HSE06-D3(BJ)//r2SCAN+rVV10 gives the reaction O-H* + FeCp2 → O-Fe(C5H5)* + CpH (first ligand exchange) on α-cristobalite SiO₂(101) surface with a single-silanol density of 4.9 nm⁻² (surface supercell of 1.63 nm²) (remark: r2SCAN+rVV10 missed its lab check on barriers; a higher saddle may lie on the way; a spin crossing wasn't calculated; a structure isn't fully relaxed; its electronic state is in doubt; the path was followed in a higher electronic state) a transition-state energy relative to the adsorbed state of 1.97 eV, an ETS − E(separated reactants) of 1.19 eV, a reverse activation barrier measured from the adsorbed final state of 0.85 eV and an overall reaction barrier, maximum energy rise from any state to a subsequent state, including product desorption of 1.97 eV.
RPBE//r2SCAN+rVV10 gives the reaction SiH3* → SiH2* + H* (decomposition of an adsorbed fragment; the group's H moves to a surface Ge atom that is three or more bonds from its site, and its Si atom bonds to a surface Ge atom that is two bonds from its site) at the two atoms of one dimer (Ge-SiH3 and Ge-H) on otherwise clean Ge(001)-2×1, strained by −3.0% in its plane (2.41 nm² cell) (remark: r2SCAN+rVV10 missed its lab check on barriers; a lower path may exist; a state with two lone dangling bonds may have a lower, spin-polarized form) an energy barrier of 1.68 eV and a backward reaction barrier of 1.06 eV.
HSE06-D3(BJ)//r2SCAN+rVV10 with a CCSD(T) cluster correction predicts that the reaction N-SiI3* + NH3 → N-SiI2(NH2)* + HI (co-reactant's ligand exchange; following N-H* + SiI4 → N-SiI3* + HI; the grafted Si is bonded to one NH of the surface) on β-Si₃N₄(0001) surface with 6.0 NH₂/nm² and 6.0 NH/nm² (simulation cell of area 1.50 nm²) (remark: r2SCAN+rVV10 missed its lab check on barriers) has a transition-state energy above the adsorbed reactants of 0.60 eV, a barrier height measured from the separated reactants of 0.24 eV, a reverse activation barrier from an intermediate of 0.87 eV and an effective barrier with desorption included (largest climb from any state to a later one along the reaction path) of 0.81 eV.
HSE06-D3(BJ)//r2SCAN+rVV10 with a ωB97M-V cluster correction gives the etch step (*Si)2(*SiH)Si• + CH2F2(g) → (*Si)2(*SiH)SiF + CH2F(g) (the dangling bond taking F from CH2F2) on hydrogen-passivated Si(100)-2×1 surface with one hydrogen atom on each dimer atom (in-plane cell area of 1.18 nm²) (remark: r2SCAN+rVV10 missed its lab check on barriers; semilocal DFT tends to lower or remove radicals' barriers) an intrinsic activation barrier (referenced to the adsorbed reactants) of 1.30 eV, an energy of the transition state with respect to the infinitely separated reactants of 1.12 eV, an E(TS) − E(adsorbed products) of 1.93 eV and an effective barrier (largest energy rise from an earlier to a later state along the pathway, including desorption) of 1.30 eV.